Simulation summary

1. Sn₂CSi [C2]: DFT-PBEsol lowest Γ-point phonon frequency excluding acoustic modes (imaginary reported as negative) 27.61 cm^-1
2. TiNbSSe₃ [P3m1]: HSE06+D3(BJ) lowest Γ-point phonon frequency excluding acoustic modes (imaginary reported as negative) 31.13 cm^-1